DFT results

At the HSE06 level, a (11-20) slab of rubidium manganese vanadium bromide (RbMnVBr6) (P312) (thickness t = 10.0 Å) shows a largest spin moment on one atom of 4.677 μB.
According to r2SCAN, Ca substituting for Y (next to 12 Si) in Y2RhSi3 (P63/mmc) (1 in 8) has a density of states within about 0.4 eV of the Fermi level of 0.307 states/eV per atom.
At the HSE06 level, a (001)-oriented film of intermetallic Fe4Zn3 (t_film ≈ 10 Å, surface ∥ parent {100}_cubic) shows a magnetic moment of 1.49 μB per atom.
According to PBEsol, a (110)-oriented film of titanium niobium antimonide (Ti2NbSb) (about 10 Å thick, orientation given in the ordered crystal's axes, with phosphorus in place of the outermost antimony) has a density of states within about 0.2 eV of the Fermi level of 1.102 states/eV per atom.
At the r2SCAN-L level, a (110) slab of tin mercury sulfide (Sn2HgS3) (I4/mmm) (thickness t = 11.5 Å) shows an electron affinity of 3.76 eV.
According to PBEsol, intermetallic LaY4Au5 (P4/mmm) has a formation energy of -0.84 eV per atom.
At the SevenNet-l3i5 (machine-learned potential) level, Fe substituting for Ni in NbNiB (P-62m) (1 in 9) shows a substitution energy of -0.11 eV.
According to PBEsol, intermetallic ScAu2Zn2Ga (10-10) (P-3m1) (thickness t = 11.6 Å) has a work function of 4.60 eV.
According to optB86b-vdW, PdCo2NiGe2 (P3m1) has a magnetic moment of 0.05 μB per atom.
At the PBEsol level, a (100) slab of indium tantalum oxide (InTaO4) (Cmmm) (thickness t = 13.5 Å) shows a surface energy of 2.01 J/m².
According to PBEsol+SOC, L12 SnNi3 (Pm-3m) has a density of states within about 0.4 eV of the Fermi level of 0.864 states/eV per atom.
At the PET-MAD-S 1.6 (machine-learned potential) level, intermetallic Hf5Rh4Cu (P4/mmm) shows an elastic constant C44 of 37.44 GPa, a Poisson's ratio (Hill average) of 0.413, a longitudinal speed of sound in a polycrystal of 3.762 km/s, a transverse speed of sound in a polycrystal of 1.451 km/s and an elastic Debye temperature of 189.7 K.
According to AM05, Sn2Si6C2Ge5P (P1) (near configuration) has a density of states within about 0.4 eV of the Fermi level of 0.160 states/eV per atom.
According to PBEsol, a neutral Ir vacancy defect (site 2 of 3) in strontium iridium indium germanide (Sr2Ir4InGe3) (P-4m2) (30-atom supercell, referenced to the pure elements) has a formation energy of 1.40 eV.
According to WC, yttrium scandium oxide (Y3ScO6) (R-3) has a calculated widest gap near the Fermi level of 4.575 eV and a calculated gap between filled and empty levels of 4.575 eV.
According to vdW-DF2, a (100)-oriented film of intermetallic AuCu2In4 (about 11 Å thick, orientation given in the ordered crystal's axes, with tin in place of the outermost indium) has a work function of 4.64 eV.
At the TM level, intermetallic ScAuAg (110) (I4mm) (thickness t = 7.4 Å) shows a density of states within about 0.2 eV of the Fermi level of 0.730 states/eV per atom.
At the HSE06 level, a (001) slab of scandium platinum germanide (ScPtGe) (Pnma) (thickness t = 14.8 Å) (remark: doubtful: it includes the strain energy of another functional's geometry) shows a surface energy of 1.91 J/m².
At the PET-MAD-S 1.6 (machine-learned potential) level, a neutral Al vacancy defect in francium aluminum antimonide (Fr2AlSb2) (C2/c) (30-atom supercell, referenced to the pure elements) shows a formation energy of 1.55 eV.
At the vdW-DF2 level, Sb-site Bi (8-fold site) in barium calcium zinc antimonide (BaCaZnSb2) (Cmc21) (substituted fraction x = 1/12) (remark: doubtful: it includes the strain energy of another functional's geometry) shows a substitution energy of 0.38 eV.
At the r2SCAN+SOC level, a neutral Bi interstitial in intermetallic ScZrBi (I4/mmm) (supercell of 30 atoms) shows a density of states within about 0.4 eV of the Fermi level of 0.729 states/eV per atom.
According to r2SCAN+rVV10, Co substituting for Ni (6-fold site) in La3Ni7Cu2 (C2/m) (1 in 21) has a density of states within about 0.4 eV of the Fermi level of 0.673 states/eV per atom.
According to r2SCAN, Pt-site Ag (site 2 of 3) in monoclinic Pt3Si (substituted fraction x = 1/24) has a lattice constant a of 7.683 Å, a lattice constant b of 7.874 Å, a lattice constant c of 5.413 Å, a mean distance from the doped site to its 12 nearest neighbours of 2.836 Å and a change in volume per atom of 0.507 %.
According to HSE06, Bi substituting for Se in MgCd3Se4 (P-43m) (1 in 16) has a calculated widest gap near the Fermi level of 1.152 eV and a calculated gap between filled and empty levels of 0.000 eV.